DFT results

Compound & System & Theory & Eckart tunneling factor at the highest transition state (100 °C) & Eckart tunneling factor at the highest transition state (200 °C) & Eckart tunneling factor at the highest transition state (300 °C) & Eckart tunneling factor at the highest transition state (400 °C) \\
\hline
the gas-phase oxidative addition Rh(CH2CHCH2)(CO)2 + H2 → RhH2(CH2CHCH2)(CO)2 & - & ωB97M-V//ωB97X-D3(BJ) & 1.5 & 1.3 & 1.2 & 1.1 \\
gas-phase protolysis NiCp2 + HCl → NiCpCl + CpH & - & ωB97M-V//ωB97X-D3(BJ) & 1 & 1 & 1 & 1 \\
gas-phase reaction MoCl5 + Si(OH)(OSiH3)3 → Mo(OH)Cl4 + SiCl(OSiH3)3 & second reactant: a molecular model of a lone silanol; surface modeled: silica & ωB97M-V//ωB97X-D3(BJ) & 1 & 1 & 1 & 1 \\
the gas-phase oxidative addition PtCl2(CO)2 + HI → PtHCl2I(CO)2 & - & ωB97M-V//ωB97X-D3(BJ) & 1.1 & 1 & 1 & 1 \\
the gas-phase reaction RuO4 + SiF(OH)(OSiH3)2 → RuO3(OSiF(OSiH3)2)(OH) & second reactant: a molecular model of a silanol beside a fluoride; surface modeled: silica & ωB97M-V//ωB97X-D3(BJ) & 1.6 & 1.3 & 1.2 & 1.2 \\
gas-phase addition reaction of CrO$_{2}$Cl$_{2}$ with H$_{2}$O giving CrO(OH)$_{2}$Cl$_{2}$ & - & ωB97M-V//ωB97X-D3(BJ) & 3.6 & 2.1 & 1.7 & 1.4 \\
gas-phase reaction SiH(CH$_{3}$)$_{3}$ + HCOOH → SiH(CH$_{3}$)$_{2}$(OCHO) + CH$_{4}$ & - & ωB97M-V//ωB97X-D3(BJ) & 3 & 1.9 & 1.5 & 1.3 \\
silylation channel of the gas-phase AlF$_{3}$ + SiH$_{2}$Cl$_{2}$ reaction leading to Al(SiHCl$_{2}$)F$_{2}$ + HF & - & ωB97M-V//ωB97X-D3(BJ) & 1 & 1 & 1 & 1 \\
the gas-phase oxidative addition Ir(acac)(CO)2 + CH3CH2I → Ir(C2H5)(acac)I(CO)2 & acac: acetylacetonate & ωB97M-V//ωB97X-D3(BJ) & 1.1 & 1.1 & 1.1 & 1 \\
gas-phase reaction MoH2Cp2 + SiF(OSiH3)3 → MoHCp2F + SiH(OSiH3)3 & second reactant: a molecular model of a fluoride; surface modeled: silica & ωB97M-V//ωB97X-D3(BJ) & 1 & 1 & 1 & 1 \\
the gas-phase silylation TiCl4 + Si2Cl6 → Ti(SiCl3)Cl3 + SiCl4 & - & ωB97M-V//ωB97X-D3(BJ) & 1 & 1 & 1 & 1 \\
silylation channel of the gas-phase NbF$_{5}$ + SiH$_{2}$Cl$_{2}$ reaction leading to Nb(SiHCl$_{2}$)F$_{4}$ + HF & - & ωB97M-V//ωB97X-D3(BJ) & 1.3 & 1.2 & 1.1 & 1.1 \\